Q: What does scalar-relativistic LDA give for an isolated pair of neutral He and Lu atoms (lowest electronic state found, classical scattering by the repulsive part of the potential, by centre-of-mass energy) (remark: not checked against measurements)?
A: The transport cross-section σtr at E = 100 eV is 1.70 Å², the transport cross-section σtr at E = 300 eV is 0.877 Å², the transport cross-section σtr at E = 1000 eV is 0.377 Å² and the transport cross-section σtr at E = 3000 eV is 0.153 Å².

Q: What does rev-vdW-DF2 give for Sn substituting for one Ru atom at a depth of 2.1 Å in Ru(0001)?
A: The height of the tin atom over the uppermost atoms of the pristine surface is -2.04 angstrom, the Sn offset from the lattice site is 0.02 angstrom, the d_min(Sn–Ru) is 2.68 angstrom, the Bader effective charge of Sn is 0.68 e and the maximum host-atom displacement Δr_max is 0.11 angstrom.

Q: What does HSE06 on r2SCAN geometries give for an O atom (neighbours Ga at 1.86 Å (which has 3 O), Zn at 1.98 Å (4 O), Zn at 2.14 Å (4 O), Zn at 2.22 Å (4 O); 2.78 Å from the defect) at an O vacancy (charge +1; the missing O was bonded to 1 Ga and 2 Zn; nearest metals Ga at 1.7 Å, Zn at 1.9 Å, Zn at 2.3 Å, Zn at 3.3 Å and Zn at 3.6 Å) in amorphous Ga-Zn-O with Ga:Zn = 1:5 (remark: a learned potential made the glass; the structure isn't a minimum in HSE06; this form is never the stable one in HSE06)?
A: The s-channel spin population in the atom's projector augmented-wave sphere is 0.004 electrons and the np↑ − np↓ within the atomic PAW sphere is 0.057 electrons.

Q: What does r2SCAN+rVV10 give for a free-standing (-111) film of 5 cation layers cut from monoclinic (P21/c) HfO2 (with 1 H2O taken up on each face per 44 Å² cell) (remark: not checked against measurements; sensitive to the arrangement of H; the k-mesh can miss a band edge)?
A: The bulk-referenced electron affinity (average of the two surfaces) is 1.89 eV.

Q: What does DFT (r2SCAN) give for an O vacancy (charge +1; the missing O was bonded to 2 Ga and 1 Zn; nearest metals Ga at 1.5 Å, Zn at 2.3 Å, Ga at 2.4 Å, Ga at 3.0 Å and Zn at 3.5 Å) in amorphous Ga-Zn-O with Ga:Zn = 5:1 (remark: not checked against measurements; a learned potential made the glass; this form is never the stable one in HSE06)?
A: The rms EPR linewidth ΔB_rms (whole pattern, In, Ga and H hyperfine structure) is 112.0 mT, the residual In, Ga and H hyperfine-induced ESR width without the dominant nucleus (SD of the full spectrum about its centre) is 3.0 mT and the effective fraction of the ~170-atom cell over which the spin is delocalised (participation ratio) is 0.025.

Task: estimate the r2SCAN+rVV10 result for the etch step (*Si)2(*SiH)Si(OH) + HF(g) + HF(g) → (*Si)2(*SiH)SiF + HF(g) + H2O(g) (HF replacing OH, with a second HF as the proton's relay) on Si(100)-(2×1), with one OH and one H on each dimer, and every OH on the same side of the row (1.18 nm² cell) (remark: the saddle covers only a later part of the step).
Answer: zero-point energy contribution to the activation energy from the adsorbed state 0.02 eV and ZPE(TS) − ZPE(separated reactants) 0.20 eV

Q: What does HSE06 (relaxed in HSE06) give for one added water molecule (whole or as two hydroxyls) in amorphous In-Zn oxide (In:Zn = 5:1) (at a site beside a void where it rests at charge 0 as two hydroxyls, with O bonded to In at 2.23 Å, In at 2.32 Å, In at 2.50 Å, and O bonded to In at 2.14 Å, In at 2.31 Å, In at 2.41 Å) (remark: a learned potential made the glass; not checked against measurements, and a related check on crystals missed; one site in one model)?
A: The E(2 OH) − E(intact molecule) is -0.34 eV.

Task: estimate the PBE0-D3(BJ)//ωB97X-D3(BJ) result for the gas-phase dissociative ionization e⁻ + AlH(NHMe) → AlH⁺ + NHMe + 2 e⁻ (remark: not checked against measurements).
Answer: thermochemical threshold at 0 K 10.92 eV

Task: estimate the r2SCAN+rVV10 result for a free-standing (100) film of 2 cation layers cut from polar orthorhombic (Pca21) Hf0.5Zr0.5O2 (polar axis c, Hf and Zr in alternate planes, with 2 × (O replaced by 2 F) on each face per 26 Å² cell) (remark: not checked against measurements; the k-mesh can miss a band edge).
Answer: χ (bulk CBM, P⁺ surface) 5.19 eV and electron affinity from the bulk CBM at the negative polar surface 5.13 eV

Q: What does r2SCAN+rVV10//rev-vdW-DF2 give for CH₃NH(ads) → CH₃N(ads) + H(ads) on the W(110) surface (remark: not checked against measurements)?
A: The energy of reaction with all species adsorbed separately is -1.27 eV.

Task: estimate the LC-ωPBE-D3(BJ)/SMD//B3LYP-D4 result for the aqueous cleavage of the Si-N bond of Si(NH2)2F-NHSiH3 (a cluster model of silicon nitride) by acid hydrolysis with H3O⁺ (no further explicit waters, etchant at 1 mol/L, associative path) (remark: this method missed its lab check; probably overstates the barrier, as another protonated group would leave first; a lower path may exist; with so few waters the separated reactants lie too high, so the etchant seems too reactive; ωB97M-V's Si-N barriers are far below those from measured etch rates).
Answer: Gibbs free energy barrier at 25 °C (largest rise from the reactants or any preceding minimum) 130.7 kJ/mol and log₁₀(k_TST/s⁻¹) per bond (25 °C, [etchant] = 1 M) -10.1

Q: What does r2SCAN+rVV10 give for the etch step (*N)3SiF + HF(g) → (*N)2SiF2 + *NH (HF breaking the Si-N back bond) on a-Si₃N₄ (NH₂ areal density = 4.3 nm⁻², NH areal density = 4.3 nm⁻²) (at the silicon atom that originally has one 1.60 Å Si-F bond and 1.73, 1.76 and 1.78 Å Si-N bonds, losing the 1.78 Å bond, 1.16 nm² per cell) (remark: not checked against measurements; one patch of a glass that a learned potential made; one site of one small amorphous model; the surface is metastable, as it has a lower form)?
A: The initial-state adsorption energy Ead (negative for binding) is -0.80 eV.